Ni4Rh (I4/mmm), (110)-oriented surface, 7.2 Å slab by optPBE-vdW -> net magnetic moment 0.69 μB per atom
half-Heusler BiPdGd, (110)-oriented surface, 4.7 Å slab by MS0 -> net magnetic moment 2.34 μB per atom